With r²SCAN, we obtain for K5AmMo4O16 (P2/m) a magnetisation μ0M of 0.16 T.
Calculations on C12H14CuN4O4 (P21) with r2SCAN+rVV10 yield a magnetisation μ0M of 0.035 T.